Simulation summary

In the lab, Pt (Fm-3m) shows a mean surface energy of 2.28 J/m² (at the melting point). With HSE12s, we obtain for a (311)-oriented surface of Pt (platinum) (3.5 Å thick film) (remark: doubtful: it includes the strain energy of another functional's geometry) a surface energy σ of 1.90 J/m2. Calculations on the PtTl<sub>2</sub>Cl<sub>5</sub>Br(100) surface (space group I4mm) (13.8 Å film) with DFT-r2SCAN yield a surface energy σ of 0.11 J/m2. With DFT-r2SCAN, we obtain for the tetragonal IrAuSn$_4$ (101) surface (space group P4/mmm) (3.8 Å thick film) a surface energy σ of 0.63 J/m2. Calculations on the tetragonal Cs$_2$GeF$_2$Cl$_4$ (100) surface (space group I4/mmm) (7.0 Å thick film) with DFT (LDA) (remark: doubtful: it includes the strain energy of another functional's geometry) yield a surface energy σ of 0.13 J/m2.